RPBE ΔSCF on r2SCAN+rVV10 geometries predicts that a surface Ir atom (bonded to H and 9 Ir, and to S of the adsorbate; 0.1 Å above the adsorbate-free surface's top heavy atom; one of 2 alike) beside reacted H2S (split into S (on Ir) and 2 × H (on Ir)) on adsorbate-free Ir (111) facet (surface coverage 0.98 nm⁻²) (remark: other products may be lower) has an Ir 4f7/2 core-electron binding energy (CEBE) from EF on a scale anchored to one measured line of 60.61 eV and an Ir 4f7/2 binding energy shift relative to the substrate peak of -0.20 eV.